Calculated properties

At the DFT (r2SCAN) level, S substituting for Cu at the Σ5 (310)[001] symmetric tilt grain boundary in θ-CuAl2 (1.1 solute atoms per nm²) (remark: may include another fault beside the boundary) shows a shortest S-Al distance of 2.32 Å, a shortest S-Cu distance of 2.33 Å and an expansion normal to the boundary, relative to the clean one of 0.06 Å.